First-principles data

Task: estimate the r2SCAN ΔSCF on r2SCAN+rVV10 geometries result for a C atom (in C2H6O2Sb; bonded to 3 H and C) of the adsorbed product of the step O-Sb(OEt)2* + H2O → O-Sb(OH)(OEt)* + EtOH (earlier: Sb(OEt)3 binds at O-H and loses OEt as EtOH) on hydroxylated α-cristobalite SiO2(101) (single silanols, 4.9 OH/nm²) (areal coverage of 0.61 per square nanometer) (remark: not checked against measurements; the product may have lower forms).
Answer: initial-state part of the C 1s shift (relative to C bonded to 3 H and C in gaseous Sb(OEt)3) 0.76 eV

Q: What does r2SCAN ΔSCF on r2SCAN+rVV10 geometries give for a C atom (bonded to H and 2 O) of intact adsorbed HCOOH on chlorine-terminated monoclinic HfO2(-111) with 2.3 terminal and 6.9 bridging Cl atoms per square nanometre (areal coverage of 0.76 per square nanometer) (remark: not checked against measurements)?
A: The initial-state contribution to the C 1s core-level shift relative to C bonded to H and 2 O in gaseous HCOOH is 1.81 eV.

Task: estimate the r2SCAN ΔSCF on r2SCAN+rVV10 geometries result for a C atom (bonded to 3 H and C; 4.0 Å above the adsorbate-free surface's top heavy atom) of intact adsorbed iPrOH on bare, unpassivated (110) NiAl (areal coverage of 1.08 per square nanometer) (remark: not checked against measurements).
Answer: initial-state part of the C 1s shift (relative to C bonded to 3 H and C in gaseous iPrOH, a mean over 2 such atoms, after adding the adsorbate-free surface's work function) 1.67 eV

Task: estimate the r2SCAN ΔSCF on r2SCAN+rVV10 geometries result for a C atom (in C6H6N; bonded to N and 2 C) of reacted aniline (split into C6H6N (on Si) and H (on N)) on bare β-Si3N4(10-10) (coverage 0.76 per nm²) (remark: not checked against measurements; other products may be lower).
Answer: initial-state part of the C 1s shift (relative to C bonded to N and 2 C in gaseous aniline) 2.59 eV